formula  symmetry  case  method  remark  result
YTh₃P₇Cl  Pm, #6  middle pair  PBEsol  -  density of states within about 0.4 eV of the Fermi level 0.153 states/eV per atom; interaction energy of the pair (negative for attraction) 0.452 eV
TiPt₂Se₆  P3̄m1, #164  arsenic atom occupying a selenium lattice site (AsSe) (site 1 of 3), 1 in 24  GFN1-xTB (tight binding)  -  density of states within about 0.4 eV of the Fermi level 0.886 states/eV per atom
Hf₂Ti₃CN₄  R3̄m, #166  tungsten atom occupying a titanium lattice site (WTi) (site 2 of 2), 1 in 12  r2SCAN+D3(BJ)-ATM+SOC  -  density of states within about 0.4 eV of the Fermi level 0.364 states/eV per atom
ZrMoTe4  P-6m2  -  r2SCAN+SOC  -  density of states within about 0.4 eV of the Fermi level 0.325 states/eV per atom
TiPt3  Cmmm  neutral Pt vacancy (site 2 of 2), under -0.5% of biaxial strain in the (110) plane, 32-atom cell  revPBE  doubtful  density of states within about 0.4 eV of the Fermi level 0.514 states/eV per atom
Ti₆NbMoCo₁₆  I4̄2m, #121  -  PBEsol  -  density of states within about 0.4 eV of the Fermi level 1.467 states/eV per atom; spin polarisation near the Fermi level -7.64 %; largest spin moment on one atom 0.290 μB; energy of mixing from Ti3NbCo8 and Ti3MoCo8 in the P-4m2 structure -0.785 meV/atom
ZrNbF₆  Fm3̄m, #225  neutral fluorine monovacancy (VF), 32-atom cell  PBE  doubtful  density of states within about 0.4 eV of the Fermi level 0.893 states/eV per atom
Si₄C₃Ge  P4̄3m, #215  nitrogen atom occupying a carbon lattice site (NC), 1 in 12  PBE  -  density of states within about 0.4 eV of the Fermi level 0.072 states/eV per atom
W2MoCrN4  P-3m1  neutral W vacancy, 32-atom cell  LDA  doubtful  density of states within about 0.4 eV of the Fermi level 0.508 states/eV per atom; spin polarisation near the Fermi level 2.74 %; largest spin moment on one atom 1.742 μB
ordered TiSi₀.₇₅Ge₀.₂₅  P2/m, #10  -  PBE  -  density of states within about 0.4 eV of the Fermi level 0.581 states/eV per atom
HfSnSe4  P2/m  -  LDA  -  density of states within about 0.4 eV of the Fermi level 0.252 states/eV per atom
ordered Hf₀.₂₅Zr₀.₂₅Ti₀.₅Se₂  P2/m, #10  -  LDA  -  density of states within about 0.4 eV of the Fermi level 0.262 states/eV per atom